amorphous InGaZnO4 (cooled at 3 K/ps), Ga atom (neighbours O at 1.83, 1.86, 1.87 and 1.90 Å; nearest metal Zn at 3.16 Å; 2.92 Å from the defect) at interstitial H (charge +1; as a hydroxyl; nearest metals Ga at 2.4 Å, In at 2.6 Å, Zn at 2.7 Å, Zn at 2.7 Å and Ga at 2.9 Å)
functional: LAK ΔSCF on r2SCAN geometries
remark: not checked against measurements; a learned potential made the glass; without the cell's charged background, about 0.2 eV higher per unit of positive charge
core-level Ga 2p binding-energy shift (relative to its element's mean in the defect-free film): 0.08 eV